First-principles data

r²SCAN predicts that ordered W₀.₅Mo₀.₅ (Cmme) has a near-Fermi-level density of states (DOS, window half-width ≈ 0.2 eV) of 0.488 states/eV per atom and a Fermi-surface average of vF of 7.488 10⁵ m/s.